First-principles data

Calculations on ReIr$_{5}$ in Cmmm with DFT (PBEsol) (remark: without LO-TO splitting) yield a highest-frequency Γ mode without LO–TO splitting of 207 1/cm.
Calculations on PbSn$_{2}$S$_{2}$Se in Cmc2$_{1}$ with rSCAN yield a theoretical smallest valence-to-conduction band gap at the same k-point of 0.968 eV.
Calculations on Ca2Rh3Zn in R-3m with hybrid DFT (HSE06) yield a mean atomic volume of 17.7 Å3/atom.
Calculations on LiAg$_{3}$HfSe$_{4}$ in P-43m with DFT (r2SCAN) yield a static relative permittivity of 9.9.
With r2SCAN+rVV10, we obtain for Al$_{4}$AsS$_{3}$ in I4/mmm a mean atomic volume of 17.2 Å3/atom.
Calculations on Ta$_{2}$RhSi$_{2}$ in P4/mbm with PET-OMat-S (machine-learned potential) (remark: doubtful: it relaxed to a cell whose proportions differ from the given one's by over 8%; without LO-TO splitting) yield a highest-frequency Γ mode without LO–TO splitting of 474 1/cm.
Calculations on Y$_{2}$PdSn$_{3}$ in Cm (on the lattice of Ca2PdSn3) with hybrid DFT (HSE06) yield a theoretical energy band gap of 0.00 eV.
Calculations on Cs2Pb2BrCl5 in Cm with DFT (PBEsol) yield a compression modulus of 19 GPa.